With transition-state theory with Eckart tunneling on CCSD(T)//ωB97X-D3(BJ), we obtain for gas-phase abstraction from Zn(CH₃)₂ by atomic chlorine to form Zn(CH₂)(CH₃) and HCl (remark: this method's rates of abstraction were about tenfold off measurements; overstated, as the saddle lies below the reactants; the pair may be trapped as a complex; its basis overbinds saddles with such heavy atoms, so the barrier is probably too low) a decadic logarithm of the reaction rate constant in cm³ per molecule per second at 100 °C in the high-pressure limit of -9.6, a decadic logarithm of the reaction rate constant in cm³ per molecule per second at 200 °C in the high-pressure limit of -9.8, a decadic logarithm of the reaction rate constant in cm³ per molecule per second at 300 °C in the high-pressure limit of -9.9 and a decadic logarithm of the reaction rate constant in cm³ per molecule per second at 400 °C in the high-pressure limit of -9.9.

Calculations on the homogeneous gas reaction in which Pt(CH₃)F₅ and Al(CH₃)₃ swap ligands to yield Pt(CH₃)₂F₄ and Al(CH₃)₂F with transition-state theory with Eckart tunneling on PW6B95-D3(BJ)//ωB97X-D3(BJ) (remark: not checked against measurements; in ωB97M-V at 300 °C it's limited by collisions, so only an upper bound; a species has a lower, rearranged form; a lower saddle may exist; needs a change of spin, so may be far slower; overstated, as the saddle lies below the reactants; the pair may be trapped as a complex; a path in another spin may be far faster; strong spin-orbit coupling is left out; a species is a high-lying triplet, not what would really form) yield a log10 k_HPL (triplet pathway, T = 100 °C, k in cm³/molecule/s) of -9.5, a log10 k_HPL (triplet pathway, T = 200 °C, k in cm³/molecule/s) of -9.5, a log10 k_HPL (triplet pathway, T = 300 °C, k in cm³/molecule/s) of -9.4 and a log10 k_HPL (triplet pathway, T = 400 °C, k in cm³/molecule/s) of -9.4.